Computed values

* amorphous SiO2 with 4.1 OH per nm², reaction [C2H3O2]* + Zr(NMe2)4 → NMe2* + [C2H3O2]Zr(NMe2)3 (Zr(NMe2)4 = tetrakis(dimethylamido)zirconium) at a full inhibitor layer of acetic acid (bound by AcOH + OH* → C2H3O2* + H2O; 3.4 per nm²), less one molecule per cell,, 1.45 nm² cell, gas at 10 Pa: transition-state theory on optB88-vdW//r2SCAN+rVV10 (remark: not checked against measurements; an unconfirmed saddle; one patch of a glass that a learned potential made; the slab has a lower form; with estimated vibrations) log10 of the rate constant from the adsorbed state in s⁻¹ at 250 °C 10.3
* bare W(110), HfI4 adsorbed on a full inhibitor layer of acetic acid (bound by AcOH → C2H3O2* + ½ H2; 7.4 per nm²), less one molecule per cell,, 1.48 nm² cell: transition-state theory on optB88-vdW//r2SCAN+rVV10 (remark: not checked against measurements; with estimated vibrations) base-10 logarithm of the rate constant for desorption of the intact molecule in s⁻¹ at 150 °C 11.3, base-10 logarithm of the rate constant for desorption of the intact molecule in s⁻¹ at 250 °C 12.5
* the reaction Si3H8* + Cl* → SiH3SiH2SiH2* + HCl* on Ni/Si-terminated NiSi(010) (axes b < a < c): harmonic transition-state theory on optB88-vdW//rev-vdW-DF2 (remark: the same calculation in rev-vdW-DF2 missed its lab check on barriers; an adsorbate has partly split) log10 of the forward rate coefficient in s⁻¹ per surface site at 200 °C, for unit coverages of the reactants -1.0, log10 of the forward rate coefficient in s⁻¹ per surface site at 300 °C, for unit coverages of the reactants 1.3, log10 of the forward rate coefficient in s⁻¹ per surface site at 400 °C, for unit coverages of the reactants 3.0
* reaction Mo((CH3)3CN)2(C2H5)Cl* → Mo((CH3)3CN)2(C2H4)Cl* + H* on Mo(110): r2SCAN+rVV10//rev-vdW-DF2 (remark: this method puts whole depositions too far uphill; a bond is so stretched that an adsorbate may be little more than its pieces) reaction energy for separately adsorbed reactants and products -0.85 eV
* additional O atom in a-TiSi, averaged over the simulated samples, no tunneling contribution: PBEsol + harmonic transition-state theory on rescaled r2SCAN geometries and vibrations (remark: not checked against measurements; a site's energy may be too low, if the glass itself settled; a most stable site has a host atom moved to another place, and a lower one may have been missed; for H in metallic glasses such barriers are mostly above the measured ones; a learned potential made the glass; may be off by several orders of magnitude) decadic logarithm of the 25 °C diffusion constant in m²/s -39.7, decadic logarithm of the 100 °C diffusion constant in m²/s -33.1, decadic logarithm of the 400 °C diffusion constant in m²/s -21.3
* β-Si3N4(0001) with 6.0 NH2 and 6.0 NH per nm², reaction N-H* + N-Hf(NH2)3* → (N)2Hf(NH2)2* + NH3 (condensation; following N-H* + HfCl4 → N-HfCl3* + HCl and then N-HfCl3* + NH3 → N-HfCl2(NH2)* + HCl and then N-HfCl2(NH2)* + NH3 → N-HfCl(NH2)2* + HCl and then N-HfCl(NH2)2* + NH3 → N-Hf(NH2)3* + HCl; the grafted Hf is bonded to one N and two NH2 of the surface), 1.50 nm² cell: ωB97M-V//r2SCAN+rVV10 (remark: not checked against measurements) reaction barrier 0.35 eV, reverse barrier height with respect to the products in their adsorbed state 0.76 eV, effective energy barrier including the desorption step (largest climb from any state to any later state) 0.37 eV
* InGaZnO4 (amorphous), O atom (bonded to 1 Ga and 3 Zn; 3.71 Å from the defect) at interstitial H (charge +1; as a hydroxyl; nearest metals Zn at 2.3 Å, Ga at 2.5 Å, Zn at 2.6 Å, Ga at 2.7 Å and Zn at 3.4 Å): HSE06 on r2SCAN geometries (remark: such values missed their lab check; a learned potential made the glass) ¹⁷O quadrupole coupling constant (C_Q) -2.57 MHz
* the reaction SiF4* → SiF3* + F* on Si-terminated IrSi(011) (axes b < a < c): rev-vdW-DF2 (remark: this method missed its lab check) intrinsic activation energy of the surface step, from the adsorbed reactant 0.59 eV, apparent activation barrier, referenced to the gas-phase reactant 0.35 eV
* the Al vacancy on Al-terminated I4/mmm Al4Ca(101), ideal cut, lowest-energy termination: r2SCAN + transition-state theory with r2SCAN vibrations (remark: this method missed its lab check on pure metals' adatoms; the barrier is too low for transition-state theory; this ideal face wouldn't be stable in equilibrium) decimal logarithm of the defect diffusivity in cm²/s for surface migration along [010] at 300 °C -2.6, base-10 logarithm of the surface mass-transport coefficient δD in cm³ s⁻¹ in the [010] direction at 100 °C, stoichiometric material -14.9, base-10 logarithm of the surface mass-transport coefficient δD in cm³ s⁻¹ in the [010] direction at 300 °C, stoichiometric material -12.7, base-10 logarithm of the surface mass-transport coefficient δD in cm³ s⁻¹ in the [010] direction at 400 °C, stoichiometric material -12.1
* clean TiN(100), surface Ti atom (bonded to 5 N, and to C of the adsorbate; level with the adsorbate-free surface's top heavy atom) beside the adsorbed product of the step Ru(dmbd)(CO)3 → Ru(dmbd)(CO)2* + CO* (dmbd = 2,3-dimethylbutadiene), at a coverage of 0.86/nm²: PBEsol ΔSCF on r2SCAN+rVV10 geometries (remark: its lab check passed, but had no case like this; its calibration, in a metal, may not carry over; the product may have lower forms) Ti 2p3/2 binding energy (referenced to the Fermi level, calibrated to one measured line) 454.72 eV
* the reaction CH3NC* → CH2NC* + H* on Sc/Si-terminated ScSi(010) (axes c < a < b): harmonic transition-state theory on r2SCAN+rVV10//rev-vdW-DF2 (remark: the same calculation in rev-vdW-DF2 missed its lab check on barriers) log10(k_f/s⁻¹) at 200 °C 2.7, log10(k_f/s⁻¹) at 300 °C 4.5, log10(k_f/s⁻¹) at 400 °C 5.7, log10 k_b (s⁻¹ per site, unit coverages) at 300 °C 6.8
* 4L WS2 (AbA BaB AbA BaB), stacking order: bottom → top, anions: uppercase: rev-vdW-DF2 (remark: not checked against measurements) valence band maximum with respect to the top-surface vacuum level -5.396 eV, conduction-band minimum (CBM) measured from the upper-surface vacuum level -4.293 eV
* amorphous In-Ga-Zn oxide (In:Ga:Zn = 1:2:1), O atom (bonded to 2 In and 1 Ga at 1.81 to 2.11 Å) (the lower in coupling of 2 such), defect-free, quenched sample 2: r2SCAN with semicore states (remark: such values missed their lab check; a learned potential made the glass) ¹⁷O quadrupole coupling constant (C_Q) 5.03 MHz
* pristine platinum (111) surface, one impact of a neutral 6.8 eV Xe atom, incident at 30° from the normal, on a line that passes 0.39 Å from Pt at the top and 0.99 Å from Pt 2.3 Å below the top, slab at 0 K, at the moment of the greatest force on the projectile: r2SCAN molecular dynamics (remark: one trajectory, not a mean) instantaneous force on the projectile 17.7 eV/Å, distance between the projectile and the nearest Pt atom 2.06 Å, projectile depth coordinate measured from the host's highest atom (positive into the solid) -1.87 Å, E_kin of the projectile 1.58 eV
* Ru(0001) with 25% of its top-layer atoms replaced by Pt: r2SCAN+rVV10 (remark: the added element's arrangement is assumed) d-band centroid of outermost-layer Pt measured from the Fermi level -3.02 eV, d-band centroid of outermost-layer Ru measured from the Fermi level -1.58 eV
* c-BN, W dopant on a B site (WB): r2SCAN with HSE06 band edges (remark: spin-orbit coupling matters here, and is left out; less sure for a partly filled d or f shell; an unsure finite-size correction; the host's gap may be too narrow) (2+/+) thermodynamic transition level above the valence band edge 1.39 eV, (2+/+) thermodynamic transition level below the conduction band edge 4.40 eV
* a-InGaZnO (In:Ga:Zn = 10:1:1), O atom (bonded to 3 In; 3.46 Å from the defect) at an O vacancy holding one H (charge +1; as H on metal; the missing O was bonded to 3 In and 1 Zn; nearest metals In at 2.1 Å, In at 2.2 Å, Zn at 2.4 Å, In at 2.8 Å and In at 3.4 Å): r²SCAN (remark: such values missed their lab check; a learned potential made the glass; the sign means little, as η is near 1) ¹⁷O quadrupole coupling constant (C_Q) -2.48 MHz, electric-field-gradient (EFG) asymmetry η 0.93
* AuAl2 (Fm-3m), interstitial Al: RPBE + transition-state theory with r2SCAN vibrations (remark: the same calculation in r2SCAN missed its lab check on diffusion in compounds) base-10 logarithm of the defect diffusivity in cm²/s at 300 °C -9.3
* Ca1 Si1 (Cmcm, orthorhombic), Si excess of 0.2 at.%: RPBE + transition-state theory with r2SCAN vibrations (remark: the same calculation in r2SCAN missed its lab check on diffusion in compounds; a lower path may exist) activation energy for net-transport (non-tracer) diffusion of Si along the c axis at 300 °C 0.81 eV, base-10 logarithm of the net-transport diffusion coefficient of silicon along [001], as distinct from its tracer value, in cm²/s at 100 °C -17.5, base-10 logarithm of the net-transport diffusion coefficient of silicon along [001], as distinct from its tracer value, in cm²/s at 300 °C -13.7, base-10 logarithm of the net-transport diffusion coefficient of silicon along [001], as distinct from its tracer value, in cm²/s at 400 °C -12.6
* gas-phase dissociation Ru(acac)2 → Ru(acac) + acac, acac: acetylacetonato: PBE0-D3(BJ)//ωB97X-D3(BJ) (remark: not checked against measurements; a ground state's spin is unsure) energy required to break the bond at T = 0 K 4.53 eV
* organosilica glass (SiCOH) with Si:CH3 = 3:2 (model composition Si27C18O45H54), reaction Si-O + HF → Si-F + H-O of one molecule with one Si-O bond, one typical bond, r = 1.63 Å, θ(Si–O–Si) = 148°, nearest neighbors of attacked Si: 3 O and 1 C, of leaving O: 2 Si: r2SCAN on r2SCAN+rVV10 geometries (remark: barely checked against measurements; the glass is a bond-switching model; probably about 0.2 eV too low, to judge by coupled cluster on molecules; the highest of 2 saddles) transition-state energy relative to the gas-phase molecule and pristine glass 1.03 eV, E_act with respect to the molecule's most favorable state next to the bond 0.67 eV
* gaseous TMDSO, name: 1,1,3,3-tetramethyldisiloxane: ωB97X-D3(BJ) Hirshfeld q_min(CH3) -0.08 e, highest Hirshfeld charge on any CH3 group -0.07 e, Hirshfeld q_min(SiH) 0.33 e, highest Hirshfeld charge on any SiH group 0.34 e, Hirshfeld atomic charge of O -0.36 e
* amorphous Ga-Zn oxide (Ga:Zn = 5:1), Ga atom (neighbours O at 1.81, 1.87, 1.91 and 1.94 Å; nearest metal Ga at 3.11 Å; 2.3 Å from the defect) at interstitial H (charge 0; as H on metal; nearest metals Ga at 2.0 Å, Ga at 2.1 Å, Ga at 2.3 Å, Ga at 2.5 Å and Ga at 3.0 Å): r²SCAN (remark: a learned potential made the glass; this form is never the stable one in HSE06) s-projected atomic spin population (PAW sphere) -0.004 electrons, l = 1 projected spin population in the atom's PAW augmentation sphere -0.006 electrons, spin-up minus spin-down d occupation in the atom's PAW sphere 0.001 electrons
* gas-phase dissociative ionization e⁻ + TaPhF4 → TaPhF3⁺ + F + 2 e⁻: r2SCAN-D4//ωB97X-D3(BJ) (remark: not checked against measurements) 0 K thermochemical threshold energy 12.63 eV